First-principles data

compound, space group, system, theory, remark, result
Mo(110)/a-SiO2/Mo(110) stack with 1.8 extra O atoms per nm², -, O atom (bonded to 2 Si at 1.62 to 1.66 Å with an angle of 123°; 3.6 Å into the amorphous SiO2 from the electrode's outer plane) in a stack, PBEsol ΔSCF on r2SCAN geometries, "atoms' shifts narrowly missed their lab check; one small model of the interface; the stack has a lower, rebuilt form; the oxide's binding energies are probably too high", "O 1s BE (vs. EF, calibrated to one measured line) 531.96 eV"
vapor-phase conversion of Rh(CH2CHCH2)(CO)2 into Rh(CH2CHCH2)(C2H5)I(CO)2 via CH3CH2I oxidative addition, -, -, ωB97X-D3(BJ), -, "ΔrS(298 K, 1 bar) -184.6 J/(mol K); reaction zero-point energy change ΔE_ZPE 7.2 kJ mol⁻¹"
Rh2YGe2, No. 139, r2SCAN structure, LAK + Boltzmann transport with a constant mean free path, the same calculation in r2SCAN missed its lab check, apparent carrier conc. n_Hall at 295 K (from magnitude of avg. RH) 1.86 ×10²² cm⁻³; 295 K Hall mobility per nm of MFP 2.01 cm2/V·s
"Gd–Sc co-doped polar o-phase ZrO2 (Pca2_1) with Gd on 3.12% and Sc on 3.12% of cation sites, compensated by vacancies on 1.56% of O sites", -, "stress-free, one quasi-random Zr30GdScO63 cell", r²SCAN, not checked against measurements, tr(ε∞)/3 4.97
an O vacancy holding two H in amorphous InGaZnO4 of low density (5.53 g/cm³), -, "mean over sites, Fermi level at the conduction band minimum, against ½O2 and ½H2", HSE06 (relaxed in HSE06), a learned potential made the glass; not checked against measurements, energy of formation for charge state +2 2.78 eV; energy of formation for charge state 0 3.43 eV
TiSi2, No. 70, "Pd_Ti, with a the shortest axis and c the longest", r²SCAN, not checked against measurements, ΔEf relative to the most stable Pd site (Ti-rich limit set by E_f = 0 for a native defect) 1.29 eV; ΔEf relative to the most stable Pd site (Si-rich limit set by E_f = 0 for a native defect) 0.00 eV; relative formation energy of Pd (most stable site = 0) at chemical potentials midway between the two limits 0.00 eV
O⁻ + ReF⁺ ion-pair channel of gas-phase ReOF under electron impact, -, -, B2GP-PLYP-D3(BJ)//ωB97X-D3(BJ), not checked against measurements, minimum energy thermochemically required for the reaction at 0 K 13.73 eV
H-covered GaN(0001)-(2×2) surface with N adatoms, -, "reaction Mg(C5H5)2(g) + H* → MgC5H5* + C5H6(g) (exchange with a surface group; the molecule's C atom bonds to the surface group's H atom, and the rest of the molecule stays on the surface) at a surface N adatom, 1.05 nm² cell", RPBE//r2SCAN+rVV10, not checked against measurements, "pre-reaction adsorption energy, negative when bound 0.65 eV; net reaction energy including product desorption, from separated reactants to separated products 0.81 eV; E(adsorbed products) − E(separated reactants), before desorption 1.35 eV; E_des of the gaseous product -0.54 eV"
reaction in which H2PO4⁻ helps water split the Si–N bond of the silicon nitride model fragment SiF3-NHSiH3 in an aqueous medium, -, "3 further explicit waters, etchant at 1 mol/L, associative path", ωB97M-V/SMD//B3LYP-D4, this method missed its lab check, "ΔEel(separated reactants → reactant complex) -34.3 kJ mol⁻¹; electronic energy of TS1 (Si–O bond formation and 3 H transfers) relative to the separated reactants -26.7 kJ mol⁻¹; first-intermediate (adduct) electronic energy relative to the free reactants -75.4 kJ mol⁻¹; electronic energy change from the isolated reactants to transition state 2 (hydrogen transfer) -44.1 kJ mol⁻¹; relative electronic energy of the second intermediate (adduct, separated reactants set to zero) -80.6 kJ mol⁻¹; ΔE‡_elec (separated reactants → TS3, Si–O bond formation) -61.2 kJ mol⁻¹"
third intermediate in the aqueous cleavage of the Si-Si bond of SiHF2-SiH3 (a cluster model of silicon) by HF2⁻, -, "3 further explicit waters, etchant at 1 mol/L, associative path; at this point: with the bond broken and a new group on the center", B3LYP-D4/C-PCM, -, Si(central)–Si(leaving) bond length 5.139 Å
monoclinic (P21/c) ZrO2 with Ca on 6.25% of the cation sites and compensating vacancies on 3.12% of the O sites, -, "stress-free, one quasi-random Zr30Ca2O62 cell", r2SCAN+rVV10, -, mean net Bader charge of Ca 1.57 e; mean net Bader charge of Zr 2.68 e; mean net Bader charge of O -1.35 e
regular network Al-O bond near the interface of a-Al2O3 with an a-ZrO2 overlayer, -, "1.0 Å into the amorphous Al2O3 from interface 1, total charge 0, reaction: Al-O + H2 → Al-H + H-O", HISS, one path at one site in one model; not checked against measurements, "EIS − E(site⁰) − E(H2, gas) 1.90 eV; ETS relative to neutral site + H2(g) 2.13 eV; FS energy referenced to the separated reactants, neutral site and gas-phase H2 1.78 eV"
"Cu(100) slab, initially bare, with Br surface coverage of 11.8 atoms per square nanometre", -, "removal of one surface atom as CuBr2(g), 1.01 nm² cell", RPBE//r2SCAN+rVV10, "not checked against measurements; a rebuilt layer, which a real surface needn't reach; an upper bound", "removal energy at the easiest site found, with any ligands taken from the surface 0.81 eV"
phenol adsorbed on bare Rh(111), -, "coverage 1.01 per nm², intact", r2SCAN+rVV10, -, "q_ads (Bader, net) -0.16 e; ΔΦ_ads -0.97 eV"
clean β-Mo2N(001) with an adsorbed H atom, -, coverage 0.69 per nm², RPBE, "the surface is metastable, as it has a lower form", closest bonding distance of adsorbate H to surface Mo 2.11 Å
"dissociative ionization channel e⁻ + FeH2(CO) → FeH2⁺ + CO + 2e⁻ (gas phase, rearranged cation)", -, -, B2GP-PLYP-D3(BJ)//ωB97X-D3(BJ), not checked against measurements; a ground state's spin is unsure, minimum energy thermochemically required for the reaction at 0 K 7.85 eV